DFT results

SevenNet-0 (machine-learned potential) predicts that LaLuCO [R3m] (+3% strain along [0001], no Poisson relaxation) has a softest optical mode frequency at q = 0 (negative if unstable) of 79.78 cm^-1. Stillinger-Weber (force field) predicts that CdHgZnS3 [P3m1] has a softest optical mode frequency at q = 0 (negative if unstable) of 56.38 cm^-1. vdW-DF-C09 gives Sn5C3 [P-43m] a softest optical mode frequency at q = 0 (negative if unstable) of 69.04 cm^-1. GGA-PBEsol predicts that InBNP [P3m1] (-2.4% biaxial strain in the (0001) plane) has a softest optical mode frequency at q = 0 (negative if unstable) of 126.2 cm^-1. GGA-PBE gives CuAu-ordered Ga0.5Al0.5As (+1% equibiaxial strain in (001)) a softest optical mode frequency at q = 0 (negative if unstable) of 87.23 cm^-1. GGA-PBEsol gives layered LiCoO2 [R-3m] (-1.5% biaxial strain in the (11-20) plane) a softest optical mode frequency at q = 0 (negative if unstable) of 256.7 cm^-1. GGA-PBEsol gives Mg2SSe [P3m1] a softest optical mode frequency at q = 0 (negative if unstable) of 69.46 cm^-1. PET-OMat-S (machine-learned potential) gives La2CoFeO6 [Fm-3m] a softest optical mode frequency at q = 0 (negative if unstable) of -198.9 cm^-1. vdW-DF-cx gives greenockite (cadmium monosulfide) a softest optical mode frequency at q = 0 (negative if unstable) of 24.63 cm^-1. PBE+D3(BJ) gives 4H-cadmium diiodide a softest optical mode frequency at q = 0 (negative if unstable) of 15.93 cm^-1, a relative permittivity εr (electronic contribution, averaged over directions) of 5.447, a polarization-averaged long-wavelength refractive index of 2.334 and a birefringence Δn (ne − no) of -0.160. When CdI2 (phase not stated) is measured, the electronic permittivity is 4.3 (along c, infrared reflectivity), the refractive index is 2.7 (at 600 nm) and the size of the birefringence is 0.2 (single crystal, at 650 nm, approximate, uniaxial negative). GGA-PBEsol predicts that ordered AlSb0.5As0.5 [P-4m2] has a softest optical mode frequency at q = 0 (negative if unstable) of 73.59 cm^-1. PBEsol+D3(BJ)-ATM gives quartz (silicon(IV) oxide) [P3_221] (+3% equibiaxial strain in (0001)) a softest optical mode frequency at q = 0 (negative if unstable) of 113.2 cm^-1, a relative permittivity εr (electronic contribution, averaged over directions) of 2.473, a polarization-averaged long-wavelength refractive index of 1.573 and a birefringence Δn (ne − no) of 0.000. In the lab, unstrained SiO2 (quartz, P3121) shows a refractive index of 1.544 (optical frequencies) and a size of the birefringence of 0.009 (amethyst quartz). In the lab, unstrained SiO2 (α-quartz, P3121) shows an electronic permittivity of 2.4. GGA-PBE gives Cd4Zn2S5Te [P3m1] (under 1 GPa pressure) a softest optical mode frequency at q = 0 (negative if unstable) of 24.30 cm^-1. GFN1-xTB (tight binding) gives GeSi2 [P-3m1] a softest optical mode frequency at q = 0 (negative if unstable) of 60.65 cm^-1. PET-MAD-S 1.6 (machine-learned potential) predicts that Sn2SiC2 [R3m] has a softest optical mode frequency at q = 0 (negative if unstable) of -154.8 cm^-1. SevenNet-l3i5 (machine-learned potential) predicts that carborundum [R-3m] (+0.8% [11-20] uniaxial strain) has a softest optical mode frequency at q = 0 (negative if unstable) of 231.3 cm^-1. PET-OMAD-S+D3(BJ) (machine-learned potential) gives AsSbSeTe2 [R3m] a softest optical mode frequency at q = 0 (negative if unstable) of 55.23 cm^-1. SevenNet-0 (machine-learned potential) predicts that MgZn5S6 [R3] has a softest optical mode frequency at q = 0 (negative if unstable) of 79.12 cm^-1. PET-OMat-S (machine-learned potential) gives ScLi2 [I4/mmm] a softest optical mode frequency at q = 0 (negative if unstable) of 231.9 cm^-1. GGA-PBEsol gives wurtzite BeO [P63mc] (+1% biaxial strain in the (0001) plane) a softest optical mode frequency at q = 0 (negative if unstable) of 326.0 cm^-1 and a relative permittivity εr (electronic contribution, averaged over directions) of 3.127. In experiments on unstrained BeO (P63mc), the electronic permittivity is 2.93 (infrared Lorentz oscillator parameter). r²SCAN+rVV10 predicts that InGa3TeSe3 [P3m1] (-0.75% biaxial strain in the (0001) plane) has a softest optical mode frequency at q = 0 (negative if unstable) of 17.59 cm^-1. PET-OMat-S (machine-learned potential) predicts that In2YAlN4 [Cm] has a softest optical mode frequency at q = 0 (negative if unstable) of 88.74 cm^-1. PET-OMAD-S (machine-learned potential) predicts that Ta2AlGe [Immm] has a softest optical mode frequency at q = 0 (negative if unstable) of -74.62 cm^-1. SevenNet-0 (machine-learned potential) predicts that Zr2SiN4 [Cc] has a softest optical mode frequency at q = 0 (negative if unstable) of 93.24 cm^-1.